Calculated properties

antifluorite Li2Te (Fm-3m) | r2SCAN meta-GGA | magnetization M 0.0 μB/atom
antiperovskite Sc3InN (Pm-3m) | r2SCAN meta-GGA | magnetization M 0.0 μB/atom
Ca₂BiCl (R3̄m), gap: own, wavelength: 589, thickness: 500 | r2SCAN+rVV10 with independent particles and r2SCAN+rVV10's gap | IPA optical dielectric constant 7.38
half-Heusler ScPtSb (F-43m) | HSE06+D3 | magnetization M 0.0 μB/atom
trigonal rubidium hexafluorogermanate | r2SCAN+rVV10 | magnetization M 0.0 μB/atom
L21 Pd₂ZrAl | r2SCAN meta-GGA | crystallographic density Dx 8.30 g/cc | decomposition energy (negative if stable) 27 meV atom⁻¹ | E_coh per atom 5.20 eV atom⁻¹ | density of states at the Fermi level 0.64 per eV per atom
FeBi2 (Pnnm) | r2SCAN meta-GGA | magnetization M 0.7 μB/atom
elpasolite Cs₂KAlF₆ | r2SCAN, of the electrons alone, at long wavelengths | refractive index 1.480 | Δn 0.000